DFT results

When the gas-phase oxidative addition Ir(hfac)(CO) + H2 → IrH2(hfac)(CO) (hfac: hexafluoroacetylacetonate) is calculated with r²SCAN-D4//ωB97X-D3(BJ) (remark: the same calculation in ωB97M-V missed its lab check on transition metals' reaction enthalpies), the reaction enthalpy at 298 K is -200.0 kJ/mol. When the gas-phase reaction Si(CH3)3(NHSi(CH3)3) + SiH(NH2)3 → SiH(CH3)3 + Si(CH3)3(NHSi(NH2)3) (second reactant: a molecular model of a hydride on nitride; surface modeled: silicon nitride) is calculated with r²SCAN-D4//ωB97X-D3(BJ) (remark: not checked against measurements), the reaction enthalpy at 298 K is -17.3 kJ/mol. When the gas-phase reaction CoI2 → CoI + I is calculated with ωB97M(2)//PBE0-D3(BJ) (remark: not checked against measurements; spin-orbit coupling is treated only roughly), the reaction enthalpy at 298 K is 275.4 kJ/mol. We ran PW6B95-D3(BJ)//ωB97X-D3(BJ) on the gas-phase reaction WCl5 + Si(OH)(NH2)3 → W(OSi(NH2)3)Cl4 + HCl (second reactant: a molecular model of a silanol on nitride; surface modeled: silicon nitride) (remark: not checked against measurements; strong spin-orbit coupling is left out) and found that its reaction enthalpy at 298 K is -62.5 kJ/mol. We ran PBE0-D3(BJ)//ωB97X-D3(BJ) on the gas-phase reaction RuO4 + Si(NH2)4 → RuO3(NHSi(NH2)3)(OH) (second reactant: a molecular model of an amino group; surface modeled: silicon nitride) (remark: not checked against measurements; a species has a lower, rearranged form) and found that its reaction enthalpy at 298 K is 78.8 kJ/mol. We ran ωB97M(2)//PBE0-D3(BJ) on the gas-phase reaction Al(CH2CHCH2)(N(CH3)2)2 → AlH(CH2CHCH2)(N(CH3)2) + CH3NCH2 (remark: not checked against measurements) and found that its reaction enthalpy at 298 K is 166.3 kJ/mol. When the gas-phase reaction CH3CHNH → CH3CHN + H is calculated with PBE0-D3(BJ), the reaction enthalpy at 298 K is 363.0 kJ/mol and the reaction entropy at 298 K and 1 bar is 120 J/(mol K). We ran PW6B95-D3(BJ)//ωB97X-D3(BJ) on gas-phase H2O activation by Rh(CH2CHCH2)(CO)2 through oxidative addition to yield RhH(CH2CHCH2)(OH)(CO)2 (remark: the same calculation in ωB97M-V missed its lab check on transition metals' reaction enthalpies; a species has a lower, rearranged form) and found that its reaction enthalpy at 298 K is 110.2 kJ/mol. We ran CCSD(T)//ωB97X-D3(BJ) on the gas-phase abstraction RhF6 + H → RhF5 + HF (remark: the same calculation in ωB97M-V missed its lab check on transition metals' reaction enthalpies) and found that its reaction enthalpy at 298 K is -399.4 kJ/mol. When the gas-phase reaction GaH3 + HF → GaH2F + H2 is calculated with CCSD(T)//PBE0-D3(BJ), the reaction enthalpy at 298 K is -83.4 kJ/mol. We ran CCSD(T)//PBE0-D3(BJ) on the gas-phase reaction WH2Cp2 → WCp2 + H2 (remark: not checked against measurements) and found that its reaction enthalpy at 298 K is 183.0 kJ/mol. We ran PW6B95-D3(BJ)//ωB97X-D3(BJ) on the gas-phase activation of SiH2Cl2 by Ru(tmm)(CO)2 leading to the oxidative addition product RuH(SiHCl2)(tmm)(CO)2 (tmm: trimethylenemethane) (remark: the same calculation in ωB97M-V missed its lab check on transition metals' reaction enthalpies; a species has a lower, rearranged form; the bond is only partly broken in the product) and found that its reaction enthalpy at 298 K is -120.5 kJ/mol. We ran ωB97M-V//PBE0-D3(BJ) on the gas-phase reaction Si3H8 + HF → SiH(SiH3)2F + H2 and found that its reaction enthalpy at 298 K is -96.2 kJ/mol, its Gibbs energy of reaction at 298 K and 1 bar is -91 kJ/mol, its Gibbs energy of reaction at 500 K and 1 bar is -89 kJ/mol and its Gibbs energy of reaction at 700 K and 1 bar is -86 kJ/mol. When the gas-phase reaction SeH(OiPr) → SeH(OH) + propene is calculated with PBE0-D3(BJ) (remark: not checked against measurements), the reaction enthalpy at 298 K is 80.1 kJ/mol and the reaction entropy at 298 K and 1 bar is 173 J/(mol K). We ran ωB97M(2)//PBE0-D3(BJ) on the gas-phase reaction GaCp + H2O → Ga(OH) + CpH (remark: not checked against measurements) and found that its reaction enthalpy at 298 K is 51.4 kJ/mol. We ran r²SCAN-D4//ωB97X-D3(BJ) on the vapor-phase conversion of PtF6 and AlH3 into PtHF5 and AlH2F by exchange of ligands (remark: not checked against measurements; a species has a lower, rearranged form; strong spin-orbit coupling is left out) and found that its reaction enthalpy at 298 K is -262.9 kJ/mol. When the gas-phase reaction AlH2(dmap) → AlH2 + dmap (dmap: 1-dimethylamino-2-propoxide) is calculated with ωB97M-V//PBE0-D3(BJ) (remark: not checked against measurements), the reaction enthalpy at 298 K is 584.6 kJ/mol. When the gas-phase ligand exchange CuI + Si2H6 → CuH + SiH3SiH2I is calculated with r²SCAN-D4//ωB97X-D3(BJ) (remark: not checked against measurements), the reaction enthalpy at 298 K is 74.6 kJ/mol. We ran r²SCAN-D4//ωB97X-D3(BJ) on the gas-phase abstraction MoHCp(CO)3 + H → MoCp(CO)3 + H2 (remark: the same calculation in ωB97M-V missed its lab check on transition metals' reaction enthalpies) and found that its reaction enthalpy at 298 K is -147.8 kJ/mol. When the gas-phase reaction ZnEt2 → ZnHEt + C2H4 is calculated with ωB97M(2)//PBE0-D3(BJ) (remark: not checked against measurements), the reaction enthalpy at 298 K is 104.6 kJ/mol. We ran r²SCAN-D4//ωB97X-D3(BJ) on Ir(acac)(CO) + SiH2Cl2 → Ir(SiH2Cl)(acac)Cl(CO) (gas-phase oxidative addition) (acac: acetylacetonate) (remark: the same calculation in ωB97M-V missed its lab check on transition metals' reaction enthalpies) and found that its reaction enthalpy at 298 K is -199.9 kJ/mol. When gas-phase CH3OH activation by Ru(CO)4 through oxidative addition to yield RuH(CH3O)(CO)4 is calculated with PW6B95-D3(BJ)//ωB97X-D3(BJ) (remark: the same calculation in ωB97M-V missed its lab check on transition metals' reaction enthalpies), the reaction enthalpy at 298 K is -19.3 kJ/mol. When the gas-phase reaction AlCl2F → AlCl2 + F is calculated with ωB97M(2)//PBE0-D3(BJ) (remark: not checked against measurements), the reaction enthalpy at 298 K is 634.7 kJ/mol. We ran ωB97M-V//ωB97X-D3(BJ) on the gas-phase ligand exchange RhF6 + Al(CH3)3 → Rh(CH3)F5 + Al(CH3)2F (remark: not checked against measurements; a species has a lower, rearranged form; a species is a high-lying quartet, not what would really form) and found that its reaction enthalpy at 298 K is -291.1 kJ/mol, its Gibbs energy of reaction at 100 °C and 1 bar is -306.8 kJ/mol, its Gibbs energy of reaction at 200 °C and 1 bar is -311.1 kJ/mol, its Gibbs energy of reaction at 300 °C and 1 bar is -315.5 kJ/mol and its Gibbs energy of reaction at 400 °C and 1 bar is -319.9 kJ/mol. We ran CCSD(T)//ωB97X-D3(BJ) on the vapor-phase conversion of NbF5 and BCl3 into NbClF4 and BCl2F by exchange of ligands (remark: not checked against measurements) and found that its reaction enthalpy at 298 K is -33.2 kJ/mol. We ran ωB97M-V//ωB97X-D3(BJ) on gas-phase Si2H6 activation by NiCl2 through oxidative addition to yield Ni(SiH3)2Cl2 (remark: this method missed its lab check on transition metals' reaction enthalpies) and found that its reaction enthalpy at 298 K is -19.7 kJ/mol, its Gibbs energy of reaction at 100 °C and 1 bar is 35.5 kJ/mol, its Gibbs energy of reaction at 200 °C and 1 bar is 50.4 kJ/mol, its Gibbs energy of reaction at 300 °C and 1 bar is 65.1 kJ/mol and its Gibbs energy of reaction at 400 °C and 1 bar is 79.6 kJ/mol. We ran r²SCAN-D4//ωB97X-D3(BJ) on the gas-phase reaction CH3CH2SH + SiF(OSiH3)3 → HF + Si(OSiH3)3(SCH2CH3) (second reactant: a molecular model of a fluoride; surface modeled: silica) (remark: not checked against measurements) and found that its reaction enthalpy at 298 K is 93.4 kJ/mol. When the gas-phase reaction Rh(EtCp)(CO)2 → Rh(EtCp)(CO) + CO is calculated with optB88-vdW//PBE0-D3(BJ) (remark: not checked against measurements; a ground state's spin is unsure), the reaction enthalpy at 298 K is 233.8 kJ/mol. We ran r²SCAN-D4//PBE0-D3(BJ) on the gas-phase reaction Ir(MeCp)(chd) → Ir(chd) + MeCp (chd: 1,3-cyclohexadiene) (remark: not checked against measurements) and found that its reaction enthalpy at 298 K is 489.1 kJ/mol. We ran rev-vdW-DF2//PBE0-D3(BJ) on the gas-phase reaction Al(CH3)2Cp → Al(CH3)2 + Cp (remark: not checked against measurements) and found that its reaction enthalpy at 298 K is 311.9 kJ/mol. When the vapor-phase conversion of HfF4 and Al(C2H5)3 into Hf(C2H5)F3 and Al(C2H5)2F by exchange of ligands is calculated with r²SCAN-D4//ωB97X-D3(BJ) (remark: not checked against measurements), the reaction enthalpy at 298 K is 13.1 kJ/mol. When the gas-phase silylation AlF3 + SiH4 → Al(SiH3)F2 + HF is calculated with PBE0-D3(BJ)//ωB97X-D3(BJ) (remark: not checked against measurements), the reaction enthalpy at 298 K is 145.2 kJ/mol.